Calculated properties

c-silicon, scandium substitutional (ScSi), total magnetization (μB): 0 for q = +1, 1 for q = 0, metastable minimum for q = 0 by DD-r2SCAN + one-dimensional multiphonon theory with HSE06 coupling (remark: it has rearranged away from the named sites; from an extrapolated curve; other routes probably dominate; such values missed their lab check badly, and real capture can be far faster) -> hole capture cross section by direct multiphonon emission at 300 K for the defect in charge state 0 2.3e-17 cm²
monoclinic HfO2 (space group P21/c), Cu on Hf's site, net spin 1 μB at charge -2 and 0 μB at charge -3 by HISS + one-dimensional multiphonon theory with HSE06 coupling (remark: other routes probably dominate; such values missed their lab check badly, and real capture can be far faster) -> direct NMP electron capture cross section, 300 K, charge state -2 3.4e-22 cm²
wurtzite gallium nitride (space group P63mc), gallium-site silver (AgGa), total magnetization (μB): 1 for q = -1, 0 for q = -2, metastable minimum for q = -1 by HISS + one-dimensional multiphonon theory with HSE06 coupling (remark: from an extrapolated curve; other routes probably dominate; depends on where the coupling is taken; such values missed their lab check badly, and real capture can be far faster) -> hole capture cross section by direct multiphonon emission at 300 K for the defect in charge state -2 6.3e-23 cm²
4H-SiC (space group P63mc), interstitial Si, net spin 1 μB at charge -1 and 0 μB at charge -2 by HSE06 + one-dimensional multiphonon theory (remark: one charge is never the lowest (negative U); the carrier changes its orbital on the way; such values missed their lab check badly, and real capture can be far faster) -> direct NMP electron capture cross section, 300 K, charge state -1 3.3e-17 cm², direct NMP electron capture cross section, 150 K, charge state -1 9.9e-18 cm², direct NMP electron capture cross section, 450 K, charge state -1 5.5e-17 cm², Cn (300 K, direct multiphonon capture, defect charge q = -1 before capture) 6.6e-10 cm³/s, apparent activation energy for thermally activated electron capture, from σn(T) near 300 K, capture at charge -1 0.04 eV
beta-Si3N4 (space group P63/m), vacancy of N next to a vacancy of Si, on the N site with 3 Si neighbours at a mean 1.73 Å, net spin 2 μB at charge +1 and 1 μB at charge 0 by HSE06 + one-dimensional multiphonon theory (remark: from an extrapolated curve; such values missed their lab check badly, and real capture can be far faster) -> hole capture cross section by direct multiphonon emission at 300 K for the defect in charge state 0 6.5e-15 cm², hole capture cross section by direct multiphonon emission at 150 K for the defect in charge state 0 8.7e-15 cm², hole capture cross section by direct multiphonon emission at 450 K for the defect in charge state 0 5.7e-15 cm², hole capture coefficient Cp at 300 K by direct multiphonon capture, initial charge state 0 7.5e-08 cm³/s, activation energy of the hole capture cross section near 300 K for charge state 0 -0.01 eV
IGZO (space group P2/m), zinc-on-gallium antisite (ZnGa), ordered cations, spin moment of 1 μB in the 0 charge state and 0 μB in the -1 charge state by HISS + one-dimensional multiphonon theory with HSE06 coupling (remark: from an extrapolated curve; other routes probably dominate; such values missed their lab check badly, and real capture can be far faster) -> hole capture cross section by direct multiphonon emission at 300 K for the defect in charge state -1 2.3e-15 cm²